Simulation summary

We ran DFT-r2SCAN on Ba6IrAg (space group #163) and found that its mean atoms-in-molecules (AIM) basin volume for Ba is 50.9 Å^3, its mean atoms-in-molecules (AIM) basin volume for Ir is 52.2 Å^3 and its mean atoms-in-molecules (AIM) basin volume for Ag is 56.4 Å^3.
We ran DFT-r2SCAN on Y4Ag3In2 (space group #12) and found that its mean atomic volume is 24 Å^3/atom.
We ran DFT-r2SCAN on Li2RaZn2Ge2 (space group #166) and found that its formation energy is -0.4 eV/atom.
We ran r²SCAN+rVV10 on Ra2Ca2Bi2S (space group #139) and found that its electron effective mass in the ab plane is 0.20 mₑ and its electron m* (∥ c) is 1.2 mₑ.
When ZrTa2N (space group P4/nmm) is calculated with DFT-r2SCAN, the plasma energy ħω_p is 4.53 eV, the rms electron group velocity at EF is 4.38 ×10⁵ m/s, the λ × ρ0 is 11.6 ×10⁻¹⁶ Ω m², the smallest principal plasma frequency is 3.84 eV, the max. plasma freq. is 4.83 eV and the resistivity–mean free path product along the best axis is 10.6 ×10⁻¹⁶ Ω m².
We ran DFT-HSE06 on IrSI (space group #59) and found that its calculated smallest direct gap is 1.07 eV, its calculated band gap including spin-orbit coupling is 1.01 eV and its calculated direct band gap with SOC is 1.14 eV.
We ran DFT-r2SCAN on La8PdSn2 (space group #12) and found that its orbital-resolved DOS at EF for La 5d (eV⁻¹ per La atom) is 0.95, its orbital-resolved DOS at EF for La 4f (eV⁻¹ per La atom) is 0.097, its orbital-resolved DOS at EF for Pd 4d (eV⁻¹ per Pd atom) is 0.19, its orbital-resolved DOS at EF for Sn 5s (eV⁻¹ per Sn atom) is 0.022 and its orbital-resolved DOS at EF for Sn 5p (eV⁻¹ per Sn atom) is 0.19.
When LaAm4N5 (space group #87) is calculated with DFT-r2SCAN, the magnetic moment on the lanthanum atom is 0.08 μ_B and the magnetic moment on the americium atom is 5.47 μ_B.
We ran DFT-r2SCAN on Zr6NiTe2 (space group #189) and found that its shear modulus of elasticity is 66.7 GPa, its E-modulus is 169 GPa, its Poisson's ratio (μ) is 0.27, its D_calc is 7.47 g cm⁻³, its K is 121 GPa and its AU is 0.02.
We ran r²SCAN+rVV10 shifted to the HSE06 gap on ZnSb2H4F16 (space group #2) and found that its direct-transition absorption onset at α = 1 × 10⁴ cm⁻¹ is 7.66 eV, its calculated onset energy in excess of the band gap Eg is 0.49 eV, its direct-transition absorption onset at α = 10 × 10⁴ cm⁻¹ is 8.07 eV, its direct-transition absorption coefficient α(589 nm) is 0.00 per μm and its ideal solar cell efficiency for a 0.5 μm thick absorber with direct absorption only is 0.0 %.
When Cu2CdSiS4 (space group #121) is calculated with DFT-r2SCAN, the elastic constant C11 is 112 GPa, the elastic constant C12 is 73.3 GPa, the elastic constant C13 is 66.8 GPa, the elastic constant C33 is 99.6 GPa, the elastic constant C44 is 41.8 GPa and the elastic constant C66 is 44.9 GPa.
When SrMg2Zn2In2 (space group R-3m) is calculated with DFT-r2SCAN, the mean atomic volume is 24 Å^3/atom.